DFT results

r2SCAN ΔSCF on r2SCAN+rVV10 geometries predicts that a C atom (bonded to 3 H and C; one of 2 alike) of intact adsorbed iPrOH on bare, unpassivated (100) TiN (adsorbate coverage of 0.86 per nm²) (remark: not checked against measurements; the hole is probably overscreened in this small cell) has a core-level C 1s binding-energy shift (relative to C bonded to 3 H and C in gaseous iPrOH, after adding the adsorbate-free surface's work function) of -1.43 eV and a final-state (screening) part of the C 1s shift (relative to C bonded to 3 H and C in gaseous iPrOH, after adding the adsorbate-free surface's work function) of -1.97 eV.
r2SCAN with half a core hole gives an O atom (neighbours In at 2.02 Å (which has 4 O), In at 2.06 Å (5 O), In at 2.16 Å (6 O)) in amorphous In-Ga-O with In:Ga = 1:1 (undefected host, quenched structure no. 1, broadening width 1 eV, energies corrected to reproduce the experimental peak in ZnO) (remark: not checked against measurements; a learned potential made the glass) a X-ray absorption cross-section σ at O K-edge peak 1 of 3 of 1.14 Mb, a σ_peak (O K-edge, 2nd of 3 peaks) of 0.85 Mb and an O K-edge absorption cross section at the 3rd of 3 peaks of 0.82 Mb.